AgAlMo2O8 [P2/c] by r²SCAN → average Mo-site bond length (6 nearest neighbors) 1.962 Å
Ti₅MoC₆ [C2/m] by GGA-PBEsol → average Mo-site bond length (6 nearest neighbors) 2.151 Å
MoTiV2O8 [Cm] by GGA-PBEsol → average Mo-site bond length (6 nearest neighbors) 1.965 Å
TaMoCN [Cm] by GGA-PBEsol → average Mo-site bond length (6 nearest neighbors) 2.198 Å
MoIrSe₄ [P2/m] by rVV10 → average Mo-site bond length (6 nearest neighbors) 2.604 Å
Mo4Se5Te3 [Pm] by rev-vdW-DF2 → average Mo-site bond length (6 nearest neighbors) 2.613 Å
WMoO4 [P21/c] by GGA-PBE → average Mo-site bond length (6 nearest neighbors) 2.041 Å
Sc₂CoMoO₆ [C2/m] by GGA-PBE (remark: doubtful) → average Mo-site bond length (6 nearest neighbors) 2.011 Å
HfMoV₂O₈ [P2] by GGA-PBE → average Mo-site bond length (6 nearest neighbors) 1.980 Å
Hf2Ti3MoN6 [Cm] by GGA-PBEsol → average Mo-site bond length (6 nearest neighbors) 2.209 Å
W2MoIrO8 [Cmm2] by r²SCAN (remark: doubtful) → average Mo-site bond length (6 nearest neighbors) 2.044 Å
Hf₂TiMoO₈ [P2/m] by GGA-PBE → average Mo-site bond length (6 nearest neighbors) 2.037 Å